optB88-vdW predicts that tetragonal Ce₂CuO₄ (space group I4/mmm) has a density of states within about 0.2 eV of the Fermi energy of 1.282 states/eV per atom, a spin polarization near the Fermi level of 85.74 % and a largest local magnetic moment (spin contribution) of 0.663 μB.

PET-OMat-S (machine-learned potential) gives tetragonal Mg₂Pt₉Pd (space group P4/mmm) an elastic stiffness constant C44 of 85.98 GPa, a polycrystalline Poisson's ratio ν (Hill average) of 0.341, a speed of sound (longitudinal, polycrystalline) of 4.075 km s⁻¹, a S-wave velocity of the polycrystalline material of 2.000 km s⁻¹ and a Debye temperature Θ_D from the average sound velocity of 268.2 K.

PBEsol gives Mg2Cd2ZnSe5 (space group Imm2) an incompressibility of 53 GPa.

LDA gives tetragonal LaCoPb (space group P4/nmm) a formation energy from the elements of -0.26 eV per atom.

HSE06 gives tetragonal CrGaBr₂F (space group P4/mmm) (spins ferromagnetic) a largest local magnetic moment (spin contribution) of 3.672 μB.

PET-MAD-S 1.6 (machine-learned potential) gives orthorhombic NaKMg₂BiSb (space group Aem2) a wavenumber of the lowest-lying optical phonon at the Brillouin zone centre (negative if imaginary) of 47.02 cm-1.

PET-OMAD-S (machine-learned potential) predicts that orthorhombic Ca₂CdTe₃ (space group Immm) has an incompressibility of 39 GPa.

PBEsol predicts that tetragonal PbTiO₃ (space group P4mm) (+2.25% shear strain between [110] and [001]) (remark: doubtful: it relaxed to a cell whose proportions differ from the given one's by over 8%) has a hole effective mass m_h* harmonically averaged over directions of 0.479 m_0, a strain energy of 1.104 meV atom⁻¹ and a τ_shear of 1.247 GPa.